First-principles data

At the PBEsol ΔSCF on r2SCAN+rVV10 geometries level, a surface Ta atom (bonded to 10 Ta, and to F and Cl of the adsorbate; level with the adsorbate-free surface's top heavy atom; one of 2 alike) beside reacted ClF3 (split into Cl (on Ta) and 3 × F (on Ta)) on pristine Ta(110) (adsorbate coverage of 0.81 per nm²) (remark: its lab check passed, but had no case like this; other products may be lower) shows a Ta 4f7/2 binding energy (referenced to the Fermi level, calibrated to one measured line) of 22.24 eV and a Ta 4f7/2 binding energy shift relative to the substrate peak of 0.67 eV.
According to r2SCAN ΔSCF on r2SCAN+rVV10 geometries, a surface Ta atom (bonded to 5 N, and to N of the adsorbate; 0.6 Å below the adsorbate-free surface's top heavy atom; one of 2 alike) beside intact adsorbed SiH2(NHtBu)2 on clean (100) facet of the cubic polymorph of TaN (distorted structure) (adsorbate coverage of 0.65 per nm²) (remark: its lab check passed, but had no case like this; the thin slab distorts; the surface is metastable, as it has a lower form; the slab is probably too thin, so it may be 0.4 eV off; its calibration, in a metal, may not carry over) has a Ta 4f7/2 binding energy (referenced to the Fermi level, calibrated to one measured line) of 23.78 eV.
According to PBEsol ΔSCF on r2SCAN+rVV10 geometries, a Ta atom (bonded to 5 N, and to O of the surface) of intact adsorbed Ta(NMe2)5 on amorphous HfO₂ bearing 6.7 OH groups per square nanometer (adsorbate coverage of 0.84 per nm²) (remark: its lab check passed, but had no case like this; one small patch, and a learned potential made the glass; its calibration, in a metal, may not carry over; a bond of the surface opens; less sure for a transition metal in a compound) has a binding energy Eb of the tantalum 4f7/2 level with respect to the vacuum level of the surface without adsorbates (calibrated to one measured line) of 28.83 eV.
According to r2SCAN ΔSCF on r2SCAN+rVV10 geometries, a surface Ta atom (bonded to 5 O, and to N of the adsorbate; 3.8 Å below the adsorbate-free surface's top heavy atom) beside intact adsorbed aniline on amorphous Ta₂O₅ bearing 4.7 OH groups per square nanometer (adsorbate coverage of 0.79 per nm²) (remark: its lab check passed, but had no case like this; one small patch, and a learned potential made the glass; the surface is metastable, as it has a lower form; its calibration, in a metal, may not carry over; less sure for a transition metal in a compound) has a binding energy Eb of the tantalum 4f7/2 level with respect to the vacuum level of the surface without adsorbates (calibrated to one measured line) of 30.78 eV.
According to HSE06 ΔSCF on r2SCAN+rVV10 geometries, a Ta atom (in Cl4Ta; bonded to 4 Cl, and to 2 O of the surface) of the adsorbed product of the step O-H* + TaCl5 → O-TaCl4* + HCl on hydroxyl-covered monoclinic ZrO₂(-111) with a bridging OH density of 4.5 × 10¹⁴ cm⁻² (adsorbate coverage of 0.75 per nm²) (remark: its lab check passed, but had no case like this; its calibration, in a metal, may not carry over; the product may have lower forms; less sure for a transition metal in a compound) has a binding energy Eb of the tantalum 4f7/2 level with respect to the vacuum level of the surface without adsorbates (calibrated to one measured line) of 31.04 eV.